We ran r2SCAN on LaAg3Zn2 in P6/mmm (on the lattice of LaPt3Zn2) and found that its density of states within about 0.2 eV of the Fermi level is 0.494 states/eV per atom, its Drude plasma energy (mean over directions) is 5.287 eV, its Drude plasma energy (in the basal plane) is 4.308 eV, its Drude plasma energy (along c) is 6.836 eV, its resistivity times mean free path, ρλ (mean over directions) is 11.33 10⁻¹⁶ Ω m² and its resistivity times mean free path, ρλ (in the basal plane) is 14.93 10⁻¹⁶ Ω m².
We ran PBEsol on Pd₂Al in Cmc2₁ and found that its density of states within about 0.2 eV of the Fermi level is 0.350 states/eV per atom.
We ran HSE06 on NbPdSi in P6₃/mmc and found that its density of states within about 0.2 eV of the Fermi level is 0.313 states/eV per atom, its shear modulus (Hill average) is 71.23 GPa, its Young's modulus (Hill average) is 191.8 GPa, its elastic constant C11 is 328.8 GPa, its elastic constant C12 is 188.8 GPa and its elastic constant C13 is 143.2 GPa.
When Nb3B2 in P4/mbm is calculated with optB88-vdW, the density of states within about 0.2 eV of the Fermi level is 0.289 states/eV per atom.
When Ti₂Au₂CuZnAl₂ in P4̄m2 (on the lattice of Sc2Au2CuZnAl2) is calculated with GAM, the density of states within about 0.2 eV of the Fermi level is 0.831 states/eV per atom.
When YHfAl in P4/nmm is calculated with r2SCAN, the density of states within about 0.2 eV of the Fermi level is 0.870 states/eV per atom, the Drude plasma energy (mean over directions) is 2.742 eV, the Drude plasma energy (in the basal plane) is 2.869 eV, the Drude plasma energy (along c) is 2.468 eV, the resistivity times mean free path, ρλ (mean over directions) is 19.70 10⁻¹⁶ Ω m² and the resistivity times mean free path, ρλ (in the basal plane) is 19.00 10⁻¹⁶ Ω m².
We ran AM05 on WPtCu in P4/nmm and found that its density of states within about 0.2 eV of the Fermi level is 0.440 states/eV per atom.
We ran HSE06 on Hf6NiGe2 in P-62m (-1% uniaxial strain along [0001]) and found that its density of states within about 0.2 eV of the Fermi level is 0.536 states/eV per atom.
When ZnAg5 in P4/mmm is calculated with HSE06, the density of states within about 0.2 eV of the Fermi level is 0.239 states/eV per atom.
We ran LDA on Zr3InC in Pm-3m and found that its density of states within about 0.2 eV of the Fermi level is 0.500 states/eV per atom.
When scandium monosulfide in P6̄m2 is calculated with PBEsol, the density of states within about 0.2 eV of the Fermi level is 1.331 states/eV per atom, the mean Fermi velocity is 2.244 10⁵ m/s, the Drude plasma energy (mean over directions) is 3.932 eV, the Drude plasma energy (in the basal plane) is 4.113 eV, the Drude plasma energy (along c) is 3.543 eV and the resistivity times mean free path, ρλ (mean over directions) is 9.195 10⁻¹⁶ Ω m².
We ran r2SCAN on CdAg₃ in P6̄m2 and found that its density of states within about 0.2 eV of the Fermi level is 0.274 states/eV per atom, its Drude plasma energy (mean over directions) is 8.504 eV, its Drude plasma energy (in the basal plane) is 8.266 eV, its Drude plasma energy (along c) is 8.960 eV, its resistivity times mean free path, ρλ (mean over directions) is 9.501 10⁻¹⁶ Ω m² and its resistivity times mean free path, ρλ (in the basal plane) is 9.649 10⁻¹⁶ Ω m².
We ran HSE06 on YSi2 in P6/mmm (+3.6% uniaxial strain along [1-100], other dimensions held) and found that its density of states within about 0.2 eV of the Fermi level is 0.554 states/eV per atom, its mean Fermi velocity is 6.615 10⁵ m/s and its uniaxial stress, positive in tension is 0.316 GPa.
When Pt₂CoAl₃ in P4/mmm (+0.75% uniaxial strain along [110]) is calculated with HISS, the density of states within about 0.2 eV of the Fermi level is 0.201 states/eV per atom.
When MgPt₄AgSb in P4/mmm is calculated with r²SCAN+SOC, the density of states within about 0.2 eV of the Fermi level is 0.264 states/eV per atom.
When Pd₂AuGaSn in P3m1 is calculated with LDA, the density of states within about 0.2 eV of the Fermi level is 0.428 states/eV per atom.
We ran mBEEF on NbV2C in Cmcm and found that its density of states within about 0.2 eV of the Fermi level is 0.472 states/eV per atom.
We ran WC on Nb₂BSb in P6₃/mmc (on the lattice of Nb2BAs) and found that its density of states within about 0.2 eV of the Fermi level is 0.321 states/eV per atom.
We ran BEEF-vdW on La₂Ni₂Zn in Immm and found that its density of states within about 0.2 eV of the Fermi level is 0.846 states/eV per atom.
We ran WC+SOC on Sr2OsGa in R3m and found that its density of states within about 0.2 eV of the Fermi level is 0.751 states/eV per atom.
When NbTiAl in Imma (on the lattice of NbVAl) is calculated with LDA (VWN), the density of states within about 0.2 eV of the Fermi level is 0.931 states/eV per atom.
When HfIr₂In in Fm3̄m is calculated with PBEsol+SOC, the density of states within about 0.2 eV of the Fermi level is 0.856 states/eV per atom and the mean Fermi velocity is 3.040 10⁵ m/s.
We ran OFR2 on dicobalt silicide in Fm3̄m and found that its density of states within about 0.2 eV of the Fermi level is 1.390 states/eV per atom, its mean Fermi velocity is 3.066 10⁵ m/s, its spin polarisation near the Fermi level is -29.85 % and its largest spin moment on one atom is 0.191 μB.
We ran AM05 on ZrTa₂Ge₂Si₄ in C222 and found that its density of states within about 0.2 eV of the Fermi level is 0.215 states/eV per atom.